Computed values

Within DFT-r2SCAN, an O atom (bonded to 1 In and 2 Ga; 3.18 Å from the defect) at interstitial H (charge +1; as a hydroxyl; nearest metals Ga at 2.5 Å, Ga at 2.6 Å, Ga at 2.6 Å, Ga at 3.1 Å and Ga at 3.2 Å) in amorphous oxide with a metal composition of In:Ga:Zn = 1:4:1 (remark: not checked against measurements; a learned potential made the glass; without the cell's charged background, about 0.2 eV higher per unit of positive charge; with the core hole its sign may differ) is found to have an O 1s binding energy shift in the initial-state approximation, relative to the O mean in the pristine film of -0.46 eV and a change in the atom's initial-state O 1s binding energy on introducing the defect of 0.04 eV.
An O atom (bonded to 3 In and 1 Ga; 2.57 Å from the defect) at an O vacancy holding one H (charge +1; as H on metal; the missing O was bonded to 2 In and 2 Ga; nearest metals Ga at 2.0 Å, In at 2.0 Å, In at 2.2 Å, Ga at 2.5 Å and Ga at 3.7 Å) in amorphous ternary oxide containing indium and gallium in a mole ratio of 2 to 1 was studied in DFT-r2SCAN (remark: not checked against measurements; a learned potential made the glass; without the cell's charged background, about 0.2 eV higher per unit of positive charge; with the core hole its sign may differ), where its O 1s binding energy shift in the initial-state approximation, relative to the O mean in the pristine film equals 0.31 eV and its change in the atom's initial-state O 1s binding energy on introducing the defect equals 0.24 eV.
Within DFT-r2SCAN, an O atom (bonded to 3 In and 1 Ga; to 2 In and 1 Ga without the defect; 3.12 Å from the defect) at an O vacancy with one H 2.9 Å away (charge -1; as H on metal; the missing O was bonded to 2 In, 1 Ga and 1 Zn; the metals nearest to the vacant site are Ga at 1.4 Å, In at 2.0 Å, In at 2.2 Å, Zn at 2.4 Å and Ga at 3.2 Å) in amorphous oxide with a metal composition of In:Ga:Zn = 3:1:1 (remark: not checked against measurements; a learned potential made the glass; the structure isn't a minimum in HSE06; it may ionize in a larger cell; metals trap two of the electrons, and in HSE06 such forms are almost never as stable as charge +1; without the cell's charged background, about 0.2 eV higher per unit of positive charge; with the core hole its sign may differ) is found to have an O 1s binding energy shift in the initial-state approximation, relative to the O mean in the pristine film of 0.27 eV and a change in the atom's initial-state O 1s binding energy on introducing the defect of -0.26 eV.
An O atom (neighbours Ga at 1.81 Å (which has 5 O), Ga at 1.83 Å (5 O), Zn at 1.99 Å (4 O); 3.27 Å from the defect) at an O vacancy holding one H (charge -1; as H on metal; the missing O was bonded to 2 Ga and 2 Zn; nearest metals Zn at 1.6 Å, Ga at 1.8 Å, Ga at 2.1 Å, Zn at 2.2 Å and Ga at 3.2 Å) in amorphous ternary oxide containing gallium and zinc in a mole ratio of 5 to 1 was studied in DFT-r2SCAN (remark: not checked against measurements; a learned potential made the glass; metals trap two of the electrons; without the cell's charged background, about 0.2 eV higher per unit of positive charge; with the core hole its sign may differ), where its O 1s binding energy shift in the initial-state approximation, relative to the O mean in the pristine film equals -0.71 eV and its change in the atom's initial-state O 1s binding energy on introducing the defect equals -0.80 eV.
Within DFT-r2SCAN, an O atom (bonded to 3 In; 2.91 Å from the defect) at interstitial H (charge -1; as H on metal; nearest metals Zn at 1.7 Å, In at 1.9 Å, In at 2.7 Å, In at 3.1 Å and In at 3.2 Å) in amorphous ternary oxide containing indium and zinc in a mole ratio of 2 to 1 (remark: not checked against measurements; a learned potential made the glass; usually not the lowest form at this charge; without the cell's charged background, about 0.2 eV higher per unit of positive charge; with the core hole its sign may differ) is found to have an O 1s binding energy shift in the initial-state approximation, relative to the O mean in the pristine film of -0.56 eV and a change in the atom's initial-state O 1s binding energy on introducing the defect of -0.38 eV.
Within DFT-r2SCAN, an O atom (bonded to 4 In; 3.73 Å from the defect) at interstitial H (charge -1; as H on metal; nearest metals In at 1.9 Å, Zn at 2.0 Å, In at 2.2 Å, In at 3.0 Å and In at 3.4 Å) in amorphous In-Zn oxide (In:Zn = 1:1) (remark: not checked against measurements; a learned potential made the glass; usually not the lowest form at this charge; includes a lasting rearrangement of the glass; without the cell's charged background, about 0.2 eV higher per unit of positive charge; with the core hole its sign may differ) is found to have an O 1s binding energy shift in the initial-state approximation, relative to the O mean in the pristine film of 0.20 eV and a change in the atom's initial-state O 1s binding energy on introducing the defect of 0.07 eV.
Within DFT-r2SCAN, an O atom (bonded to 3 In and 1 Zn; 3.23 Å from the defect) at interstitial H (charge +1; as a hydroxyl; nearest metals Zn at 2.2 Å, Zn at 2.5 Å, In at 2.6 Å, In at 2.6 Å and In at 2.8 Å) in amorphous In-Zn oxide (In:Zn = 1:2) (remark: not checked against measurements; a learned potential made the glass; without the cell's charged background, about 0.2 eV higher per unit of positive charge; with the core hole its sign may differ) is found to have an O 1s binding energy shift in the initial-state approximation, relative to the O mean in the pristine film of -0.11 eV and a change in the atom's initial-state O 1s binding energy on introducing the defect of 0.26 eV.
Within DFT-r2SCAN, an O atom (bonded to 2 Ga and 1 Zn; 3.23 Å from the defect) (the higher in shift of 2 such) at an O vacancy with one H 2.4 Å away (charge -1; as H on metal; the missing O was bonded to 1 Ga and 2 Zn; the metals nearest to the vacant site are Ga at 1.4 Å, Zn at 1.6 Å, Zn at 1.7 Å, Ga at 3.3 Å and Ga at 3.4 Å) in amorphous Ga-Zn oxide (Ga:Zn = 1:1) (remark: not checked against measurements; a learned potential made the glass; metals trap two of the electrons; without the cell's charged background, about 0.2 eV higher per unit of positive charge; with the core hole its sign may differ) is found to have an O 1s binding energy shift in the initial-state approximation, relative to the O mean in the pristine film of 0.30 eV and a change in the atom's initial-state O 1s binding energy on introducing the defect of -0.08 eV.
An O atom (bonded to 2 In and 1 Ga; 2.78 Å from the defect) at interstitial H (charge -1; as a hydroxyl; nearest metals Ga at 2.4 Å, In at 2.8 Å, In at 3.0 Å, In at 3.2 Å and Ga at 3.2 Å) in amorphous oxide with a metal composition of In:Ga:Zn = 3:2:1 was studied in DFT-r2SCAN (remark: not checked against measurements; a learned potential made the glass; it may ionize in a larger cell; metals trap two of the electrons, and in HSE06 such forms are almost never as stable as charge +1; includes a lasting rearrangement of the glass; without the cell's charged background, about 0.2 eV higher per unit of positive charge; with the core hole its sign may differ), where its O 1s binding energy shift in the initial-state approximation, relative to the O mean in the pristine film equals 0.17 eV and its change in the atom's initial-state O 1s binding energy on introducing the defect equals 0.16 eV.
Within DFT-r2SCAN, an O atom (bonded to 4 In; 3.51 Å from the defect) at an O vacancy (charge 0; the missing O was bonded to 2 In and 2 Ga; nearest metals Ga at 1.5 Å, Ga at 1.7 Å, In at 2.5 Å, In at 2.7 Å and In at 3.6 Å) in amorphous ternary oxide containing indium and gallium in a mole ratio of 3 to 1 (remark: not checked against measurements; a learned potential made the glass; with the core hole its sign may differ) is found to have an O 1s binding energy shift in the initial-state approximation, relative to the O mean in the pristine film of -0.18 eV and a change in the atom's initial-state O 1s binding energy on introducing the defect of -0.01 eV.
Within DFT-r2SCAN, an O atom (bonded to 4 In; 2.93 Å from the defect) at an O vacancy holding two H (charge 0; as two H on metals; the missing O was bonded to 3 In; nearest metals In at 2.0 Å, In at 2.3 Å, In at 2.5 Å, Zn at 2.9 Å and In at 3.4 Å) in amorphous In-Zn oxide (In:Zn = 5:1) (remark: not checked against measurements; a learned potential made the glass; with the core hole its sign may differ) is found to have an O 1s binding energy shift in the initial-state approximation, relative to the O mean in the pristine film of -0.11 eV and a change in the atom's initial-state O 1s binding energy on introducing the defect of -0.02 eV.
Within DFT-r2SCAN, an O atom (bonded to 3 Ga; 3.08 Å from the defect) at an O vacancy (charge +2; the missing O was bonded to 3 Ga; nearest metals Ga at 1.7 Å, Ga at 2.0 Å, Ga at 2.8 Å, Ga at 3.3 Å and Ga at 3.3 Å) in Ga$_{2}$O$_{3}$ with an amorphous structure (remark: not checked against measurements; a learned potential made the glass; includes a lasting rearrangement of the glass; without the cell's charged background, about 0.2 eV higher per unit of positive charge; with the core hole its sign may differ) is found to have an O 1s binding energy shift in the initial-state approximation, relative to the O mean in the pristine film of -0.21 eV and a change in the atom's initial-state O 1s binding energy on introducing the defect of -0.01 eV.
An O atom (bonded to 2 In, 1 Ga and 1 Zn; 2.76 Å from the defect) at an O vacancy with one H 2.8 Å away (charge -1; as H on metal; the missing O was bonded to 1 In, 1 Ga and 2 Zn; the metals nearest to the vacant site are Ga at 1.5 Å, In at 1.8 Å, Zn at 2.7 Å, Zn at 2.9 Å and Zn at 3.0 Å) in amorphous oxide with a metal composition of In:Ga:Zn = 3:1:2 was studied in DFT-r2SCAN (remark: not checked against measurements; a learned potential made the glass; it may ionize in a larger cell; metals trap two of the electrons, and in HSE06 such forms are almost never as stable as charge +1; without the cell's charged background, about 0.2 eV higher per unit of positive charge; with the core hole its sign may differ), where its O 1s binding energy shift in the initial-state approximation, relative to the O mean in the pristine film equals 0.35 eV and its change in the atom's initial-state O 1s binding energy on introducing the defect equals 0.01 eV.
Within DFT-r2SCAN, an O atom (bonded to 3 In and 1 Zn; 3.26 Å from the defect) at interstitial H (charge +1; as a hydroxyl; nearest metals Zn at 2.3 Å, Zn at 2.4 Å, Zn at 2.6 Å, In at 2.8 Å and Zn at 3.0 Å) in amorphous oxide with a metal composition of In:Ga:Zn = 5:1:3 (remark: not checked against measurements; a learned potential made the glass; without the cell's charged background, about 0.2 eV higher per unit of positive charge; with the core hole its sign may differ) is found to have an O 1s binding energy shift in the initial-state approximation, relative to the O mean in the pristine film of 0.15 eV and a change in the atom's initial-state O 1s binding energy on introducing the defect of 0.16 eV.
Within DFT-r2SCAN, an O atom (bonded to 1 Ga and 2 Zn; 2.90 Å from the defect) at an O vacancy (charge 0; the missing O was bonded to 1 Ga and 3 Zn; nearest metals Zn at 1.4 Å, Ga at 1.6 Å, Zn at 2.4 Å, Zn at 2.6 Å and Zn at 3.3 Å) in amorphous In-Ga-Zn oxide (In:Ga:Zn = 1:3:6) (remark: not checked against measurements; a learned potential made the glass; includes a lasting rearrangement of the glass; with the core hole its sign may differ) is found to have an O 1s binding energy shift in the initial-state approximation, relative to the O mean in the pristine film of -0.52 eV and a change in the atom's initial-state O 1s binding energy on introducing the defect of -0.26 eV.
An O atom (neighbours Ga at 1.80 Å (which has 4 O), In at 2.05 Å (5 O), Zn at 2.08 Å (5 O); 2.51 Å from the defect) at an O vacancy holding two H (charge 0; as two H on metals; the missing O was bonded to 1 Ga and 3 Zn; nearest metals Zn at 1.9 Å, Zn at 2.0 Å, Zn at 2.5 Å, Ga at 3.2 Å and Zn at 3.3 Å) in amorphous In-Ga-Zn oxide (In:Ga:Zn = 2:1:3) was studied in DFT-r2SCAN (remark: not checked against measurements; a learned potential made the glass; with the core hole its sign may differ), where its O 1s binding energy shift in the initial-state approximation, relative to the O mean in the pristine film equals -0.63 eV and its change in the atom's initial-state O 1s binding energy on introducing the defect equals -0.58 eV.
Within DFT-r2SCAN, an O atom (bonded to 2 In and 2 Zn; 2.89 Å from the defect) at an O vacancy holding one H (charge +1; as H on metal; the missing O was bonded to 1 In and 3 Zn; nearest metals Zn at 1.7 Å, Zn at 2.2 Å, In at 2.2 Å, Zn at 2.5 Å and Zn at 3.2 Å) in amorphous ternary oxide containing indium and zinc in a mole ratio of 1 to 3 (remark: not checked against measurements; a learned potential made the glass; without the cell's charged background, about 0.2 eV higher per unit of positive charge; with the core hole its sign may differ) is found to have an O 1s binding energy shift in the initial-state approximation, relative to the O mean in the pristine film of 0.04 eV and a change in the atom's initial-state O 1s binding energy on introducing the defect of 0.13 eV.
Within DFT-r2SCAN, an O atom (bonded to 3 Ga; 2.43 Å from the defect) at an O vacancy holding two H (charge +2; as one H on metal and a hydroxyl; the missing O was bonded to 2 Ga and 2 Zn; nearest metals Ga at 1.9 Å, Zn at 1.9 Å, Ga at 2.4 Å, Zn at 2.5 Å and Zn at 3.3 Å) in amorphous ternary oxide containing gallium and zinc in a mole ratio of 2 to 1 (remark: not checked against measurements; a learned potential made the glass; without the cell's charged background, about 0.2 eV higher per unit of positive charge; with the core hole its sign may differ) is found to have an O 1s binding energy shift in the initial-state approximation, relative to the O mean in the pristine film of -0.34 eV and a change in the atom's initial-state O 1s binding energy on introducing the defect of 0.35 eV.
Within DFT-r2SCAN, an O atom (bonded to 1 Ga and 3 Zn; 2.94 Å from the defect) at an O vacancy holding two H (charge +2; as one H on metal and a hydroxyl; the missing O was bonded to 1 Ga and 3 Zn; nearest metals Zn at 1.7 Å, Zn at 2.0 Å, Zn at 2.9 Å, Ga at 3.0 Å and Zn at 3.1 Å) in amorphous ternary oxide containing gallium and zinc in a mole ratio of 1 to 2 (remark: not checked against measurements; a learned potential made the glass; includes a lasting rearrangement of the glass; without the cell's charged background, about 0.2 eV higher per unit of positive charge; with the core hole its sign may differ) is found to have an O 1s binding energy shift in the initial-state approximation, relative to the O mean in the pristine film of 0.43 eV and a change in the atom's initial-state O 1s binding energy on introducing the defect of 0.29 eV.
An O atom (neighbours Ga at 1.82 Å (which has 4 O), Zn at 1.90 Å (4 O), In at 2.18 Å (5 O); 3.05 Å from the defect) at an O vacancy (charge 0; the missing O was bonded to 2 Ga and 1 Zn; nearest metals Ga at 1.7 Å, Ga at 1.7 Å, Zn at 2.8 Å, Ga at 3.2 Å and Ga at 3.3 Å) in amorphous In-Ga-Zn oxide (In:Ga:Zn = 1:3:2) was studied in DFT-r2SCAN (remark: not checked against measurements; a learned potential made the glass; with the core hole its sign may differ), where its O 1s binding energy shift in the initial-state approximation, relative to the O mean in the pristine film equals -0.30 eV and its change in the atom's initial-state O 1s binding energy on introducing the defect equals -0.24 eV.
An O atom (bonded to 4 In; 3.49 Å from the defect) at an O vacancy (charge +2; the missing O was bonded to 2 In and 1 Ga; nearest metals Ga at 2.2 Å, In at 2.5 Å, Ga at 2.5 Å, In at 2.9 Å and In at 3.5 Å) in amorphous ternary oxide containing indium and gallium in a mole ratio of 1 to 2 was studied in DFT-r2SCAN (remark: not checked against measurements; a learned potential made the glass; without the cell's charged background, about 0.2 eV higher per unit of positive charge; with the core hole its sign may differ), where its O 1s binding energy shift in the initial-state approximation, relative to the O mean in the pristine film equals 0.11 eV and its change in the atom's initial-state O 1s binding energy on introducing the defect equals 0.18 eV.
Within DFT-r2SCAN, an O atom (bonded to 4 In; 2.96 Å from the defect) at an O vacancy holding one H (charge +1; as H on metal; the missing O was bonded to 3 In; nearest metals In at 2.1 Å, In at 2.3 Å, In at 2.5 Å, Zn at 3.4 Å and In at 3.5 Å) in amorphous oxide with a metal composition of In:Ga:Zn = 5:1:6 (remark: not checked against measurements; a learned potential made the glass; without the cell's charged background, about 0.2 eV higher per unit of positive charge; with the core hole its sign may differ) is found to have an O 1s binding energy shift in the initial-state approximation, relative to the O mean in the pristine film of 0.16 eV and a change in the atom's initial-state O 1s binding energy on introducing the defect of 0.10 eV.
Within DFT-r2SCAN, an O atom (bonded to 4 In; to 3 In without the defect; 3.75 Å from the defect) at interstitial H (charge +1; as a hydroxyl; nearest metals Ga at 2.7 Å, Ga at 2.7 Å, In at 2.8 Å, In at 2.8 Å and In at 3.0 Å) in amorphous In-Ga-Zn oxide (In:Ga:Zn = 4:1:1) (remark: not checked against measurements; a learned potential made the glass; without the cell's charged background, about 0.2 eV higher per unit of positive charge; with the core hole its sign may differ) is found to have an O 1s binding energy shift in the initial-state approximation, relative to the O mean in the pristine film of -0.15 eV and a change in the atom's initial-state O 1s binding energy on introducing the defect of 0.38 eV.
An O atom (bonded to 2 In and 2 Ga; 3.56 Å from the defect) at interstitial H (charge +1; as a hydroxyl; nearest metals Ga at 2.3 Å, Ga at 2.5 Å, Ga at 2.7 Å, In at 2.9 Å and In at 3.1 Å) in amorphous ternary oxide containing indium and gallium in a mole ratio of 1 to 5 was studied in DFT-r2SCAN (remark: not checked against measurements; a learned potential made the glass; without the cell's charged background, about 0.2 eV higher per unit of positive charge; with the core hole its sign may differ), where its O 1s binding energy shift in the initial-state approximation, relative to the O mean in the pristine film equals -0.30 eV and its change in the atom's initial-state O 1s binding energy on introducing the defect equals 0.28 eV.